tantalum aluminum carbide (Ta₃AlC₂) [P6₃/mmc], +0.5% uniaxial strain parallel to [0001] by PET-OMAD-S (machine-learned potential) (remark: without LO-TO splitting) => top zone-centre optical mode 654 cm⁻¹
AsNS₂F₆ [C2/m], at a pressure of 1 GPa by rVV10 (remark: without LO-TO splitting) => top zone-centre optical mode 1474 cm⁻¹
W-Cu compound WCu₃ [Pm-3m], same cell size and shape as WRu₃ by HSE03 (remark: without LO-TO splitting) => top zone-centre optical mode 175 cm⁻¹
Mo2Ti3Mn [R-3m], on the lattice of Ta2Ti3Mn by SevenNet-l3i5 (machine-learned potential) (remark: without LO-TO splitting) => top zone-centre optical mode 387 cm⁻¹
indium gallium arsenide (InGa₅As₆) [P31m], -3% uniaxial strain parallel to [11-20] by DFT (PBEsol) (remark: without LO-TO splitting) => top zone-centre optical mode 274 cm⁻¹
V2NbFe [Fm-3m] by hybrid DFT (HSE06) (remark: without LO-TO splitting) => top zone-centre optical mode 272 cm⁻¹
AgCuZn4 [P4/mmm] by hybrid DFT (HSE06) (remark: without LO-TO splitting) => top zone-centre optical mode 202 cm⁻¹
MgGeN₂ [R3m], +0.5% uniaxial strain parallel to [0001] by DFT (PBEsol) (remark: without LO-TO splitting) => top zone-centre optical mode 819 cm⁻¹
lutetium aluminum gallium nitride (Lu₂Al₂GaN₅) [R-3m] by DFT (r2SCAN) (remark: without LO-TO splitting) => top zone-centre optical mode 729 cm⁻¹
calcium lanthanum palladium arsenide (CaLaPd₂As₂) [P-3m1], +1.2% uniaxial strain parallel to [11-20] by PET-OMat-S (machine-learned potential) (remark: without LO-TO splitting) => top zone-centre optical mode 206 cm⁻¹
Si₇C [Amm2], [100], [001] shear strain component = +2.25% by Tersoff (force field) (remark: without LO-TO splitting) => top zone-centre optical mode 791 cm⁻¹
Ca-Au-Zn compound Ca₄AuZn [P4/mmm] by PET-OMat-S (machine-learned potential) (remark: without LO-TO splitting) => top zone-centre optical mode 177 cm⁻¹